Simulation summary

At the DFT-LDA level, InAl3Sb4 [R3m] shows a formation enthalpy of -0.2 eV/atom.
At the PET-MAD-S 1.6 (machine-learned potential) level, TlPbI2Br [P4/mmm] (under 1.5 GPa) shows a volume of 43 Å^3/atom.